r²SCAN predicts that the (110) surface of AlNb2Ta (P4/mmm, No. 123) (7.2 Å thick layer) has a density of states within about 0.2 eV of the Fermi energy of 1.101 states/eV per atom.
r²SCAN gives the (11-20) surface of Pd2ScMg2 (P-3m1, No. 164) (9.0 Å thick layer) a density of states within about 0.2 eV of the Fermi energy of 0.553 states/eV per atom.